Simulation summary

formula, space group, case, functional, remark, result
Mg1 O7 Zn6, Imm2, "neutral zinc vacancy (V_Zn) (site 2 of 3), 28 atoms/cell", r²SCAN, -, net spin magnetic moment per cell 2 Bohr magnetons; maximum local spin moment 0.381 Bohr magnetons
Mn2 Ni1, Pnma, "neutral manganese vacancy (V_Mn) (site 1 of 2), 24 atoms/cell", GGA-PBEsol, doubtful, mean density of states in a window of roughly ±0.4 eV centred on EF 1.020 states/eV per atom; spin polarization around the Fermi energy 3.10 %; net spin magnetic moment per cell 9.092 Bohr magnetons; maximum local spin moment 2.677 Bohr magnetons
Ag1 Ti2, I4/mmm, "silicon dopant on a titanium site (Si_Ti), on 1 of 18 sublattice sites", r²SCAN+SOC, -, energy of substitution -0.67 eV
Se2 Zr3, I4/mmm, "carbon dopant on a selenium site (C_Se), doped with 10% carbon", r²SCAN, -, mean density of states in a window of roughly ±0.4 eV centred on EF 0.502 states/eV per atom
Ag1 Se5 Sn4, I4/m, "(110)-oriented surface, t_film = 19.6 Å", r²SCAN+SOC, doubtful: it includes the strain energy of another functional's geometry, specific surface energy 0.25 J m-2
Hf2 Mg1 S4, C2/m, -, PET-OMat-S (machine-learned potential), -, average volume per atom 19.8 Å³ per atom
P1 Rb1 S3, Immm, "(110)-oriented surface, t_film = 16.1 Å", DFT-LDA, -, calculated minimum vertical band gap 1.778 eV
Ba1 Mn2 O5 Sr1, P4/mmm, -, r²SCAN+rVV10, not the ground state, mean density of states in a window of roughly ±0.4 eV centred on EF 0.179 states/eV per atom; spin polarization around the Fermi energy 97.82 %; maximum local spin moment 3.449 Bohr magnetons
C5 Mo1 Si2 Ta2, P3m1, "neutral silicon vacancy (V_Si) (site 2 of 2), 40 atoms/cell", r²SCAN+SOC, -, mean density of states in a window of roughly ±0.4 eV centred on EF 0.403 states/eV per atom
Mg2 Pb2 S3 Se1, Pm, -, HSE, -, calculated maximum bandgap in the neighbourhood of the Fermi energy 1.302 eV; calculated E_gap (HOMO-LUMO) 1.302 eV
Al1 Ti2, P63/mmc, -, GGA-PBEsol, -, average volume per atom 16.1 Å³ per atom
Al2 S2 Se1, I41md, -, PET-OMat-S (machine-learned potential), -, formation energy per atom -1.01 eV/atom